Simulation summary

## BiTa6O30As5 (space group P2)
r2SCAN+rVV10 results
volume: 12.4 Å3/atom

## Pd3Sc (space group P63/mmc)
r²SCAN results
volumetric mass density: 9.57 g/cm³
E_hull (compound itself excluded from the hull): 20 meV per atom
cohesive energy of the solid: 4.93 eV per atom
Fermi-level density of states: 0.29 per eV per atom

## Ga2O3 (space group Ia-3), element: O
r²SCAN results
mean screening shift of the O 1s core level: 1.72 eV

## VTa2N5 (space group Cmcm)
r²SCAN results
magnetic moment: 0.00 Bohr magnetons per atom

## RbTe3 (space group Cmcm), (131) surface plane
r2SCAN+rVV10 results
E_surf: 0.23 J m-2

## Ba3O6S (space group Cmc21)
r²SCAN results
enthalpy of formation: -2.53 eV per atom

## Sc3CsO5 (space group P21/m)
r²SCAN results
enthalpy of formation: -3.42 eV per atom

## CdBa2SbP (space group Cmc21)
HSE06 results
computed minimum direct energy gap: 1.25 eV